DFT results

Task: estimate the HSE06 result for orthorhombic ScB2YN4 in No. 25.
Answer: crystal density 4.267 g cm⁻³, mean nearest-neighbor separation 1.798 Å, lattice parameter a 2.980 Å, unit-cell parameter b 5.997 Å, unit-cell edge length c 4.605 Å and mean distance between the boron site and the 4 closest atoms 1.709 Å

Task: estimate the HSE06 result for tetragonal PrAgAl3 in No. 107 (+0.75% (100) biaxial strain).
Answer: computed band gap Eg 0.00 eV

Task: estimate the HSE06 result for monoclinic Mg3As2 in No. 12.
Answer: computed band gap Eg 1.66 eV
When Mg3As2 (cubic, Ia-3) is measured, the band gap is 2.6 eV.

Task: estimate the r²SCAN result for cubic ZnAg3 in No. 221.
Answer: D(E) averaged from about 0.2 eV below to about 0.2 eV above EF 0.258 states/eV per atom, avg. Fermi velocity vF 12.45 10⁵ m/s, G_VRH 29.39 GPa, isotropic Young's modulus in the Voigt–Reuss–Hill (VRH) scheme 80.60 GPa, elastic constant C11 123.6 GPa and elastic constant C12 94.56 GPa

Q: What does SevenNet-l3i5 (machine-learned potential) give for BaSrMgGa2Bi4 in Cm?
A: The cell volume per atom is 32.0 A^3/atom.

Q: What does HSE06 give for tetragonal V6CrRu in No. 123 (remark: doubtful: it includes the strain energy of another functional's geometry)?
A: The E_form is -0.10 eV/atom.

Q: What does PBEsol give for chalcopyrite CdGeP2 (+2.4% (110) biaxial strain)?
A: The computed band gap Eg is 0.61 eV.
Experimentally, unstrained CdGeP2 (I-42d) has a band gap of 1.8 eV.

Q: What does PBEsol give for hexagonal LiO in No. 194 (from an initial WZ structure)?
A: The D(E) averaged from about 0.2 eV below to about 0.2 eV above EF is 1.192 states/eV per atom and the ΔE (vs. P63/mmc phase) is 548.6 meV per atom.